Computed values

1. potassium tetrachloromanganate(II) [Cmce, No. 64]: r2SCAN+U+rVV10 magnetic moment 0.00 μB/atom
2. CeMgOsSi [P4/nmm, No. 129]: r²SCAN magnetic moment 0.00 μB/atom
3. Ba2TiPoO6 [R3]: HSE06 magnetic moment 0.00 μB/atom
4. ZrNI [P21/m]: r2SCAN+rVV10 magnetic moment 0.00 μB/atom
5. ThZrO4 [P21/m]: HSE06 magnetic moment 0.00 μB/atom
6. HfNi4Au [F-43m]: r²SCAN magnetic moment 0.00 μB/atom
7. K3W2Cl9 [R3]: r2SCAN+U magnetic moment 0.43 μB/atom
8. MnAl2O4 [Imma]: r2SCAN+U+rVV10 magnetic moment 0.00 μB/atom
9. thallium monoselenide [R-3m, No. 166]: r²SCAN magnetic moment 0.00 μB/atom
10. Rb3Bi2Br9 [R3]: r2SCAN+rVV10 magnetic moment 0.00 μB/atom
11. YWB4 [Cmmm, No. 65]: PBE magnetic moment 0.00 μB/atom
12. K3BO3 [Cmcm]: PBE magnetic moment 0.00 μB/atom
13. Ni2CuZn [I4/mmm, No. 139]: r2SCAN+rVV10 magnetic moment 0.00 μB/atom
14. Li2AgNbO4 [Cmcm, No. 63]: r²SCAN magnetic moment 0.00 μB/atom
15. W4Fe11Al5 [I4/m]: r²SCAN magnetic moment 0.00 μB/atom
16. Rb2Ba(O2)2 [Ibam, No. 72]: r²SCAN magnetic moment 0.00 μB/atom
17. CaMgSi [Pnma]: LAK magnetic moment 0.00 μB/atom
18. LiCu3SeS [P2_1, No. 4]: r²SCAN magnetic moment 0.00 μB/atom
19. Li5V3O8 [F222, No. 22]: r²SCAN magnetic moment 0.12 μB/atom
20. PaPt2In [P6_3/mmc, No. 194]: r²SCAN magnetic moment 0.00 μB/atom
21. NaRhCd3 [P-3m1, No. 164]: r2SCAN+rVV10 magnetic moment 0.00 μB/atom
22. RbMnCoH5 [Imma, No. 74]: r²SCAN magnetic moment 0.00 μB/atom
23. CsCu2VSe4 [Ama2]: PBEsol magnetic moment 0.00 μB/atom
24. Ni3PtGa4 [R3, No. 146]: r²SCAN magnetic moment 0.00 μB/atom